{"compound": "cubic Ag3AsSe4", "space_group": "P-43m", "system": "Si_As, 1-in-4 replacement", "method": "MS-PBEl", "remark": "doubtful: it includes the strain energy of another functional's geometry", "ΔE_sub [eV]": -1.1}
{"compound": "tetragonal In2Ni4Ir2C", "space_group": "P4/mmm", "system": "neutral V_C, 36 atoms per supercell", "method": "MS-PBEl", "remark": "doubtful: the average over energy may be far from the value at the Fermi level itself, and can even change the other way", "electronic DOS in a window of about ±0.4 eV centered on the Fermi energy [states/eV per atom]": 0.709}
{"compound": "monoclinic MoWTaSe6", "space_group": "Cm", "system": "sheet, 2-layer stack", "method": "r2SCAN+D3(BJ)", "cleaving energy [J/m²]": 0.5}
{"compound": "tetragonal BiLaBa", "space_group": "I4/mmm", "system": "neutral V_La, 30 atoms per supercell", "method": "HSE06", "electronic DOS in a window of about ±0.4 eV centered on the Fermi energy [states/eV per atom]": 0.811}
{"compound": "(110)-oriented tetragonal MoTiN surface", "space_group": "I41md", "system": "7.4 Å slab", "method": "PBEsol", "WF [eV]": 3.6}
{"compound": "MgMnSn4", "space_group": "Fmmm", "system": "neutral Mn interstitial, 24-atom cell, from the pure elements", "method": "HSE06", "remark": "doubtful: it includes the strain energy of another functional's geometry", "E_form [eV]": 0.8}
{"compound": "(11-20)-oriented monoclinic ZnBeS2 surface", "space_group": "Cm", "system": "7.2 Å slab", "method": "CHGNet 0.3.0+D3(BJ) (machine-learned potential)", "surface energy σ [J/m²]": 0.6}
{"compound": "orthorhombic SnCuMgS4", "space_group": "Imma", "method": "r²SCAN", "cell parameter a [angstrom]": 7.235, "unit-cell edge length b [angstrom]": 7.449, "length of lattice vector c [angstrom]": 10.31}
{"compound": "Y4Ir2Pd", "space_group": "R-3m", "system": "Lu substituting for Y (7-fold site), 1 in 16", "method": "PET-OMat-S (machine-learned potential)", "ΔE_sub [eV]": -0.2}
{"compound": "(11-20)-oriented trigonal GaBAs2 surface", "space_group": "P3m1", "system": "3.7 Å slab", "method": "SCAN", "VBM depth below vacuum [eV]": 5.6}
{"compound": "(110)-oriented tetragonal Pd3Hf5 surface", "space_group": "P4/mmm", "system": "6.9 Å slab", "method": "PBEsol", "electronic DOS in a window of about ±0.2 eV centered on the Fermi energy [states/eV per atom]": 1.172}
{"compound": "orthorhombic Sc2S3", "space_group": "Fddd", "system": "Bi_S (site 1 of 2), 1-in-24 replacement", "method": "PBEsol", "remark": "doubtful", "total spin moment ms of the cell [μ_B]": 0.459, "maximum spin magnetic moment on a single atom [μ_B]": 0.127}
{"compound": "monoclinic Ta5HfC6", "space_group": "C2/m", "system": "Ti_Ta (site 3 of 3), 1-in-15 replacement", "method": "PBEsol", "ΔE_sub [eV]": -0.7}
{"compound": "CoAl2Si2", "space_group": "C2/m", "method": "PET-OMat-S (machine-learned potential)", "heat of formation [eV/atom]": -0.3}
{"compound": "(110)-oriented orthorhombic ZnCu2Au surface", "space_group": "Pmm2", "system": "10.8 Å slab", "method": "r²SCAN", "WF [eV]": 4.9}
{"compound": "orthorhombic AlGaSc3N5", "space_group": "Imm2", "method": "PBEsol", "remark": "without LO-TO splitting", "highest optical phonon frequency at Γ [cm⁻¹]": 702}
{"compound": "(110)-oriented tetragonal RuZr4 surface", "space_group": "I4/m", "system": "11.0 Å slab", "method": "rev-vdW-DF2", "WF [eV]": 3.8}
{"compound": "orthorhombic K2SiAsP", "space_group": "Ima2", "method": "r²SCAN", "mass density [g/cm^3]": 2.480, "average nearest-neighbor distance [angstrom]": 2.725, "cell parameter a [angstrom]": 6.218, "unit-cell edge length b [angstrom]": 13.16, "length of lattice vector c [angstrom]": 6.945, "average distance between P and its 2 nearest neighbours [angstrom]": 2.272}
{"compound": "tetragonal Al4Ga3ZnBa2", "space_group": "P-4m2", "system": "neutral Al_Ga (4-fold site), 30-atom host supercell, chemical potentials taken from the elemental phases", "method": "PET-OMAD-S (machine-learned potential)", "E_form [eV]": 0.3}
{"compound": "orthorhombic In6P2AsSb3", "space_group": "Pmm2", "system": "neutral V_P (site 1 of 2), 24-atom host supercell, chemical potentials taken from the elemental phases", "method": "HSE06", "remark": "doubtful: it includes the strain energy of another functional's geometry", "E_form [eV]": 2.3}
{"compound": "(11-20)-oriented hexagonal SnAuBa surface", "space_group": "P63/mmc", "system": "4.7 Å slab", "method": "PBEsol", "electronic DOS in a window of about ±0.2 eV centered on the Fermi energy [states/eV per atom]": 0.984}
{"compound": "ZrAu", "space_group": "P4/nmm", "system": "(110) surface, 12.4 Å film", "method": "HSE06", "remark": "doubtful: it includes the strain energy of another functional's geometry", "surface energy σ [J/m²]": 1.6}
{"compound": "monoclinic Pt4VS3Se7", "space_group": "Cm", "method": "rVV10", "electronic DOS in a window of about ±0.4 eV centered on the Fermi energy [states/eV per atom]": 0.333, "spin polarization around the Fermi energy [%]": 49.42, "maximum spin magnetic moment on a single atom [μ_B]": 1.403}
{"compound": "(0001)-oriented trigonal Zn6CuHf2 surface", "space_group": "P-3m1", "system": "11.1 Å slab", "method": "PBEsol", "surface energy σ [J/m²]": 1.3}